Relaxed structures from a DFT study of Pt on Ge's site at the 90° Shockley partial in Ge (Fd-3m)

They can include metastable forms and reference structures, such as a clean host or a free molecule. Learned potentials proposed many of the starting structures, and made any amorphous part.

The defect in the dipole's cell (Ge575Pt), relaxed in r2SCAN:
576
Lattice="19.6782 -19.7375 0.0104 21.9969 19.7375 -0.0297 0 0 16.0607" pbc="T T T"
Ge 20.505 -16.854 0.011
Ge 22.787 -16.018 0.011
Ge 22.695 -13.559 0.008
Ge 18.059 -12.732 0.009
Ge 24.974 -12.693 0.007
Ge 11.012 -10.294 0.007
Ge 18.024 -10.264 0.007
Ge 24.945 -10.251 0.005
Ge 20.347 -9.446 0.007
Ge 20.378 -6.982 0.011
Ge 27.264 -6.993 -0.002
Ge 15.732 -6.155 0.001
Ge 22.704 -6.159 0.009
Ge 29.572 -6.202 0.02
Ge 8.613 -6.147 0.004
Ge 29.605 -3.754 0.028
Ge 36.29 -3.763 -0.008
Ge 15.835 -3.685 0.003
Ge 22.812 -3.696 0.013
Ge 3.827 -2.879 0.018
Ge 18.207 -2.875 0.005
Ge 25.149 -2.875 0.009
Ge 18.526 -0.421 0.012
Ge 1.127 0.415 0.03
Ge 20.862 0.42 -0.004
Ge 35.535 2.844 -0.015
Ge 7.674 2.919 -0.005
Ge 21.161 2.873 0.006
Ge 14.36 3.023 0.018
Ge 30.668 3.552 0.041
Ge 23.512 3.697 0.007
Ge 37.839 3.715 -0.021
Ge 16.662 3.771 0.006
Ge 30.67 6.068 0.003
Ge 16.723 6.209 0.009
Ge 23.616 6.16 0.001
Ge 33.008 6.937 -0.023
Ge 19.028 7.012 0.002
Ge 25.961 6.963 0.004
Ge 25.986 9.435 -0.003
Ge 12.157 9.466 -0.008
Ge 19.047 9.461 0.004
Ge 14.453 10.271 0.027
Ge 21.351 10.284 -0.006
Ge 28.32 10.251 0.004
Ge 21.312 12.742 -0.009
Ge 28.291 12.733 -0.008
Ge 16.705 13.532 -0.007
Ge 23.618 13.564 -0.013
Ge 23.519 16.025 -0.015
Ge 18.874 16.84 -0.013
Ge 31.885 -2.919 0.134
Ge 3.493 -0.414 0.08
Ge 7.95 0.449 0.07
Ge 14.42 12.71 0.064
Ge 13.926 0.645 0.275
Ge 32.321 -0.483 0.513
Ge 11.605 0.652 1.304
Ge 34.66 -0.574 1.73
Ge 11.043 3.005 1.843
Ge 12.197 -6.084 1.941
Ge 12.233 -3.577 1.875
Ge 24.35 0.399 1.948
Ge 8.717 7.07 1.941
Ge 17.044 -16.849 2.013
Ge 19.341 -16.015 2.019
Ge 19.234 -13.556 2.015
Ge 26.125 -13.525 2
Ge 14.515 -12.788 2.01
Ge 21.538 -12.732 2.014
Ge 14.506 -10.29 2.005
Ge 21.502 -10.273 2.012
Ge 28.376 -10.243 1.987
Ge 16.844 -9.459 2.017
Ge 30.689 -9.487 2.009
Ge 9.841 -9.444 2.018
Ge 23.807 -9.44 2.016
Ge 30.675 -7.064 2.019
Ge 16.876 -6.978 2.021
Ge 23.834 -6.987 2.017
Ge 9.844 -6.931 2.008
Ge 19.221 -6.167 2.019
Ge 26.147 -6.174 2.012
Ge 5.033 -3.691 2.031
Ge 19.327 -3.698 2.024
Ge 26.235 -3.719 2.02
Ge 35.16 -2.967 2.01
Ge 21.677 -2.873 2.015
Ge 7.354 -2.829 2.04
Ge 14.677 -2.814 1.988
Ge 21.973 -0.418 1.996
Ge 17.493 0.427 2.041
Ge 39.356 0.421 1.982
Ge 31.801 2.595 2.038
Ge 4.265 2.887 2.013
Ge 17.722 2.886 2.017
Ge 24.676 2.853 1.999
Ge 34.189 3.546 1.97
Ge 27.081 3.618 1.995
Ge 20.045 3.708 2.013
Ge 6.51 3.769 1.98
Ge 13.273 3.9 1.999
Ge 27.141 6.105 1.995
Ge 34.172 6.067 1.98
Ge 20.149 6.166 2.009
Ge 13.3 6.308 2.013
Ge 29.505 6.898 2.026
Ge 15.608 7.043 2.016
Ge 22.471 6.993 2.006
Ge 29.513 9.411 2.006
Ge 15.608 9.474 2.027
Ge 22.501 9.456 2.003
Ge 17.901 10.29 2.009
Ge 24.824 10.275 2
Ge 17.857 12.737 2.007
Ge 24.795 12.743 1.997
Ge 20.147 13.56 1.998
Ge 27.116 13.575 1.999
Ge 20.041 16.012 1.989
Ge 22.323 16.848 1.988
Ge 22.007 19.311 1.997
Ge 32.947 -6.228 2.095
Ge 28.559 -2.947 2.062
Ge 29.009 -0.499 2.056
Ge 15.179 -0.381 2.086
Ge 4.669 0.434 2.086
Ge 32.891 -3.785 2.17
Ge 7.083 -0.356 2.195
Pt 31.283 0.236 2.511
Ge 11.743 -0.354 3.607
Ge 35.733 0.361 3.818
Ge 11.128 -2.765 3.909
Ge 38.155 -0.432 3.928
Ge 9.888 3.856 3.864
Ge 9.873 6.281 3.925
Ge 20.512 -16.851 4.027
Ge 22.792 -16.011 4.029
Ge 15.728 -13.581 4.015
Ge 22.69 -13.559 4.023
Ge 18.049 -12.75 4.021
Ge 24.979 -12.728 4.018
Ge 11.008 -10.31 4.02
Ge 18.021 -10.282 4.02
Ge 24.938 -10.284 4.019
Ge 20.342 -9.46 4.02
Ge 27.232 -9.465 4.004
Ge 13.336 -9.432 4.004
Ge 20.374 -6.998 4.021
Ge 27.233 -7.036 4.021
Ge 13.351 -6.924 3.984
Ge 29.545 -6.305 4.033
Ge 22.693 -6.168 4.022
Ge 8.682 -6.061 4.026
Ge 15.713 -6.13 4.026
Ge 22.797 -3.711 4.019
Ge 36.305 -3.745 4.028
Ge 15.787 -3.646 4.035
Ge 8.669 -3.537 4.02
Ge 3.796 -2.889 4.027
Ge 18.182 -2.861 4.032
Ge 25.118 -2.889 4.019
Ge 3.472 -0.424 4.033
Ge 25.369 -0.436 3.984
Ge 27.705 0.336 3.956
Ge 1.143 0.423 4.006
Ge 20.875 0.417 4.037
Ge 28.196 2.771 4.038
Ge 35.485 2.836 3.96
Ge 14.297 2.912 3.983
Ge 21.171 2.873 4.016
Ge 7.622 3.017 4.014
Ge 16.609 3.716 4.019
Ge 23.523 3.694 4.003
Ge 37.81 3.687 3.982
Ge 30.666 6.013 4.042
Ge 16.7 6.172 4.021
Ge 23.628 6.162 4.005
Ge 32.999 6.912 3.998
Ge 19.01 6.989 4.014
Ge 25.976 6.967 3.996
Ge 12.161 7.075 4.016
Ge 19.035 9.442 4.011
Ge 26.005 9.449 3.999
Ge 12.152 9.496 4.025
Ge 14.459 10.266 4.035
Ge 21.34 10.272 4.01
Ge 28.344 10.281 4.004
Ge 21.302 12.73 4.005
Ge 28.339 12.783 3.999
Ge 16.705 13.544 4.018
Ge 23.606 13.552 4.002
Ge 23.498 16.011 3.994
Ge 18.883 16.854 3.991
Ge 29.569 -3.898 4.058
Ge 18.502 -0.406 4.089
Ge 14.036 0.448 4.065
Ge 30.658 3.454 4.079
Ge 14.432 12.696 4.063
Ge 31.767 -2.926 4.216
Ge 8.052 0.628 4.298
Ge 31.086 -0.554 4.8
Ge 10.361 0.641 5.342
Ge 28.842 -0.668 5.855
Ge 34.864 -0.45 5.944
Ge 39.339 0.408 5.935
Ge 10.925 2.983 5.872
Ge 17.016 -16.864 6.024
Ge 19.319 -16.031 6.032
Ge 19.222 -13.571 6.032
Ge 26.123 -13.511 6.041
Ge 14.55 -12.746 6.022
Ge 21.526 -12.746 6.032
Ge 14.525 -10.266 6.011
Ge 21.487 -10.29 6.032
Ge 28.384 -10.258 6.006
Ge 9.837 -9.453 6.029
Ge 23.789 -9.465 6.026
Ge 30.685 -9.464 6.044
Ge 16.858 -9.448 6.024
Ge 16.889 -6.977 6.023
Ge 23.804 -7.02 6.031
Ge 9.842 -6.944 6.029
Ge 19.23 -6.166 6.027
Ge 26.106 -6.218 6.028
Ge 12.19 -6.094 6.007
Ge 26.155 -3.788 6.036
Ge 5.015 -3.714 6.022
Ge 19.339 -3.703 6.027
Ge 12.219 -3.588 5.984
Ge 28.448 -3.047 6.035
Ge 21.686 -2.874 6.028
Ge 35.161 -2.917 6.032
Ge 7.316 -2.825 6.016
Ge 21.988 -0.421 6.036
Ge 24.325 0.416 6.011
Ge 4.271 2.898 6.026
Ge 17.708 2.879 6.03
Ge 24.645 2.868 6.02
Ge 13.235 3.746 5.999
Ge 20.042 3.7 6.021
Ge 27.023 3.667 6.009
Ge 34.307 3.652 6.011
Ge 6.521 3.791 6.042
Ge 27.119 6.138 6.014
Ge 34.227 6.133 6.004
Ge 13.269 6.193 6.008
Ge 20.146 6.162 6.02
Ge 29.48 6.923 6.021
Ge 8.732 7.047 5.96
Ge 15.574 7 6.026
Ge 22.472 6.982 6.014
Ge 15.59 9.444 6.039
Ge 22.5 9.445 6.014
Ge 29.504 9.425 6.012
Ge 17.892 10.258 6.017
Ge 24.824 10.26 6.009
Ge 17.86 12.704 6.01
Ge 24.788 12.728 6.005
Ge 20.144 13.559 6.01
Ge 27.107 13.555 6.005
Ge 20.047 16.017 6.001
Ge 22.331 16.851 6.002
Ge 22.03 19.319 5.976
Ge 30.681 -7.044 6.057
Ge 32.973 -6.255 6.087
Ge 32.941 -3.83 6.137
Ge 14.631 -2.814 6.068
Ge 6.805 -0.385 6.125
Ge 4.502 0.43 6.063
Ge 17.322 0.433 6.099
Ge 31.988 2.771 6.126
Ge 14.896 -0.344 6.205
Ge 32.59 0.361 6.47
Ge 10.229 -0.389 7.62
Ge 10.851 -2.803 7.916
Ge 27.882 0.341 7.901
Ge 36.025 0.373 7.917
Ge 9.891 3.841 7.912
Ge 20.506 -16.857 8.04
Ge 22.787 -16.019 8.041
Ge 15.734 -13.567 8.036
Ge 22.695 -13.561 8.039
Ge 18.052 -12.738 8.041
Ge 24.974 -12.695 8.039
Ge 11.007 -10.302 8.04
Ge 18.02 -10.27 8.038
Ge 24.946 -10.253 8.037
Ge 13.343 -9.456 8.02
Ge 20.341 -9.451 8.039
Ge 27.247 -9.435 8.014
Ge 13.376 -6.966 7.999
Ge 20.37 -6.988 8.041
Ge 27.266 -6.996 8.032
Ge 15.73 -6.158 8.032
Ge 22.692 -6.165 8.04
Ge 8.611 -6.147 8.034
Ge 36.32 -3.791 8.011
Ge 8.527 -3.669 8.025
Ge 15.833 -3.687 8.034
Ge 22.793 -3.703 8.044
Ge 3.825 -2.881 8.045
Ge 18.205 -2.876 8.035
Ge 25.121 -2.88 8.039
Ge 18.526 -0.422 8.043
Ge 25.481 -0.432 7.983
Ge 38.333 -0.435 7.979
Ge 20.862 0.419 8.024
Ge 28.2 2.805 7.992
Ge 35.525 2.815 8.019
Ge 7.674 2.916 8.025
Ge 21.158 2.872 8.034
Ge 14.362 3.023 8.048
Ge 30.618 3.573 8.05
Ge 23.508 3.698 8.029
Ge 37.826 3.704 8.018
Ge 16.664 3.772 8.035
Ge 30.648 6.076 8.031
Ge 16.722 6.211 8.037
Ge 23.614 6.159 8.027
Ge 9.866 6.263 7.968
Ge 32.997 6.927 8.009
Ge 12.165 7.036 8.012
Ge 19.029 7.012 8.029
Ge 25.959 6.964 8.025
Ge 25.985 9.435 8.022
Ge 12.16 9.457 8.022
Ge 19.046 9.461 8.029
Ge 28.319 10.245 8.024
Ge 21.352 10.282 8.022
Ge 21.312 12.74 8.018
Ge 28.291 12.729 8.016
Ge 16.718 13.511 8.016
Ge 23.618 13.561 8.015
Ge 23.518 16.022 8.011
Ge 18.893 16.836 8.012
Ge 29.574 -6.197 8.058
Ge 29.605 -3.753 8.067
Ge 3.496 -0.416 8.106
Ge 1.131 0.414 8.053
Ge 7.949 0.447 8.101
Ge 14.458 10.259 8.052
Ge 14.431 12.692 8.084
Ge 31.915 -2.98 8.183
Ge 13.93 0.644 8.307
Ge 32.493 -0.644 8.735
Ge 11.607 0.65 9.335
Ge 34.799 -0.631 9.767
Ge 12.234 -3.576 9.905
Ge 11.045 3.002 9.873
Ge 17.052 -16.853 10.041
Ge 19.344 -16.014 10.048
Ge 19.237 -13.557 10.044
Ge 26.125 -13.529 10.03
Ge 14.504 -12.797 10.041
Ge 21.538 -12.731 10.044
Ge 14.501 -10.299 10.036
Ge 21.502 -10.274 10.042
Ge 28.376 -10.251 10.017
Ge 16.839 -9.463 10.048
Ge 30.69 -9.497 10.037
Ge 9.838 -9.438 10.048
Ge 23.805 -9.439 10.045
Ge 30.682 -7.08 10.046
Ge 23.831 -6.988 10.045
Ge 9.843 -6.928 10.037
Ge 26.14 -6.17 10.039
Ge 12.197 -6.081 9.971
Ge 26.229 -3.717 10.044
Ge 35.22 -3.023 10.04
Ge 21.669 -2.873 10.049
Ge 14.679 -2.812 10.019
Ge 28.786 -0.455 10.008
Ge 21.958 -0.417 10.036
Ge 24.324 0.408 9.993
Ge 39.379 0.421 10.002
Ge 4.265 2.884 10.042
Ge 17.723 2.888 10.049
Ge 24.657 2.86 10.031
Ge 34.173 3.525 10.015
Ge 27.053 3.643 10.025
Ge 20.047 3.709 10.045
Ge 6.509 3.767 10.009
Ge 13.274 3.899 10.03
Ge 34.16 6.048 10.013
Ge 27.129 6.124 10.028
Ge 20.149 6.168 10.04
Ge 13.302 6.304 10.044
Ge 15.609 7.041 10.047
Ge 22.472 6.992 10.037
Ge 8.716 7.065 9.97
Ge 29.507 9.424 10.035
Ge 22.5 9.455 10.034
Ge 17.905 10.284 10.04
Ge 24.824 10.273 10.03
Ge 17.864 12.727 10.037
Ge 24.793 12.741 10.027
Ge 20.152 13.556 10.029
Ge 27.115 13.571 10.027
Ge 20.05 16.006 10.019
Ge 22.329 16.845 10.018
Ge 22.023 19.309 10.022
Ge 16.873 -6.982 10.052
Ge 32.969 -6.283 10.13
Ge 19.216 -6.168 10.05
Ge 5.03 -3.695 10.06
Ge 19.322 -3.7 10.056
Ge 28.541 -2.918 10.08
Ge 7.352 -2.83 10.071
Ge 15.184 -0.381 10.119
Ge 4.665 0.431 10.117
Ge 17.5 0.429 10.075
Ge 31.708 2.76 10.124
Ge 29.49 6.922 10.053
Ge 15.611 9.471 10.058
Ge 32.955 -3.863 10.182
Ge 7.081 -0.358 10.225
Ge 31.078 0.356 10.423
Ge 11.743 -0.355 11.639
Ge 35.802 0.361 11.839
Ge 11.129 -2.764 11.939
Ge 9.887 3.853 11.893
Ge 15.732 -13.58 12.043
Ge 18.051 -12.747 12.048
Ge 24.978 -12.729 12.047
Ge 11.008 -10.302 12.049
Ge 18.023 -10.28 12.049
Ge 24.938 -10.285 12.047
Ge 20.344 -9.457 12.049
Ge 27.23 -9.466 12.031
Ge 13.335 -9.426 12.034
Ge 27.231 -7.039 12.044
Ge 13.351 -6.922 12.013
Ge 29.541 -6.309 12.048
Ge 22.8 -3.706 12.05
Ge 25.121 -2.883 12.047
Ge 25.358 -0.426 12.032
Ge 38.198 -0.433 11.953
Ge 1.14 0.421 12.041
Ge 27.676 0.376 12.002
Ge 35.498 2.829 11.993
Ge 14.297 2.912 12.015
Ge 7.622 3.015 12.044
Ge 23.523 3.696 12.044
Ge 37.817 3.689 12.007
Ge 23.626 6.164 12.042
Ge 9.874 6.277 11.955
Ge 33 6.926 12.029
Ge 19.011 6.99 12.047
Ge 25.973 6.972 12.038
Ge 12.161 7.072 12.048
Ge 19.035 9.443 12.046
Ge 26.003 9.453 12.035
Ge 21.341 10.271 12.044
Ge 28.342 10.288 12.039
Ge 21.303 12.729 12.039
Ge 28.337 12.786 12.031
Ge 23.607 13.551 12.035
Ge 23.498 16.009 12.029
Ge 18.899 16.85 12.025
Ge 20.516 -16.852 12.056
Ge 22.793 -16.011 12.059
Ge 22.691 -13.56 12.052
Ge 20.376 -6.995 12.051
Ge 22.695 -6.164 12.051
Ge 8.681 -6.058 12.056
Ge 15.713 -6.127 12.057
Ge 29.565 -3.904 12.062
Ge 36.333 -3.772 12.072
Ge 15.789 -3.644 12.067
Ge 8.668 -3.536 12.051
Ge 3.796 -2.892 12.059
Ge 18.183 -2.858 12.066
Ge 3.47 -0.426 12.066
Ge 18.507 -0.405 12.128
Ge 14.036 0.449 12.096
Ge 20.882 0.419 12.083
Ge 28.17 2.811 12.069
Ge 21.171 2.875 12.052
Ge 16.609 3.718 12.052
Ge 30.644 6.087 12.092
Ge 16.701 6.173 12.054
Ge 12.154 9.49 12.055
Ge 14.464 10.252 12.076
Ge 14.446 12.676 12.109
Ge 16.719 13.525 12.056
Ge 31.797 -3.013 12.196
Ge 30.61 3.589 12.151
Ge 8.049 0.626 12.329
Ge 31.231 -0.659 12.695
Ge 10.36 0.641 13.372
Ge 28.945 -0.646 13.809
Ge 34.927 -0.444 13.946
Ge 10.924 2.983 13.903
Ge 14.559 -12.735 14.049
Ge 14.531 -10.257 14.038
Ge 28.384 -10.256 14.034
Ge 12.191 -6.09 14.037
Ge 12.22 -3.586 14.015
Ge 28.484 -3.024 14.044
Ge 35.16 -2.914 14.047
Ge 7.316 -2.825 14.048
Ge 39.334 0.411 13.981
Ge 13.233 3.746 14.031
Ge 34.322 3.675 14.033
Ge 34.238 6.149 14.03
Ge 13.269 6.193 14.041
Ge 8.732 7.047 13.989
Ge 22.5 9.446 14.048
Ge 24.824 10.262 14.045
Ge 24.789 12.73 14.039
Ge 20.144 13.56 14.046
Ge 27.107 13.557 14.038
Ge 20.047 16.019 14.043
Ge 22.331 16.852 14.039
Ge 22.027 19.319 14.017
Ge 17.024 -16.86 14.052
Ge 19.325 -16.027 14.06
Ge 19.226 -13.566 14.06
Ge 26.123 -13.511 14.07
Ge 21.53 -12.741 14.061
Ge 21.493 -10.283 14.06
Ge 23.796 -9.456 14.054
Ge 30.685 -9.462 14.07
Ge 9.838 -9.446 14.06
Ge 16.863 -9.442 14.053
Ge 16.893 -6.972 14.052
Ge 23.815 -7.008 14.058
Ge 30.679 -7.039 14.078
Ge 9.843 -6.94 14.059
Ge 32.972 -6.251 14.121
Ge 19.235 -6.162 14.057
Ge 26.12 -6.202 14.051
Ge 26.181 -3.765 14.057
Ge 5.015 -3.713 14.056
Ge 19.346 -3.699 14.059
Ge 21.696 -2.869 14.062
Ge 14.631 -2.812 14.099
Ge 22.012 -0.418 14.083
Ge 4.499 0.43 14.095
Ge 17.32 0.434 14.131
Ge 24.361 0.416 14.079
Ge 31.996 2.82 14.118
Ge 4.271 2.898 14.056
Ge 17.709 2.879 14.063
Ge 24.653 2.87 14.062
Ge 20.042 3.702 14.056
Ge 27.03 3.668 14.069
Ge 6.521 3.792 14.072
Ge 27.121 6.141 14.056
Ge 20.146 6.164 14.054
Ge 15.574 6.998 14.063
Ge 22.472 6.983 14.05
Ge 29.474 6.95 14.079
Ge 15.592 9.441 14.081
Ge 29.501 9.442 14.055
Ge 17.893 10.259 14.057
Ge 17.861 12.704 14.057
Ge 32.936 -3.823 14.174
Ge 6.803 -0.386 14.158
Ge 14.895 -0.344 14.236
Ge 32.655 0.414 14.313
Ge 10.229 -0.388 15.651
Ge 10.851 -2.803 15.947
Ge 9.89 3.844 15.943
Ge 13.348 -9.451 16.049
Ge 27.247 -9.434 16.042
Ge 13.378 -6.962 16.028
Ge 25.584 -0.436 16.032
Ge 38.303 -0.431 16.023
Ge 28.066 0.307 15.974
Ge 35.988 0.391 15.971
Ge 28.253 2.787 16.027
Ge 9.866 6.267 15.998
Ge 12.164 7.042 16.043
Ge 15.741 -13.557 16.064
Ge 8.528 -3.669 16.056
